DFT results

compound  system  theory  E_vac − E_F [eV]
Ga₂Sc₃N₅  (001)-oriented film, film thickness ~8 Å, {110}-oriented with respect to the parent cubic axes, As in place of the outermost N  optB88-vdW  4.72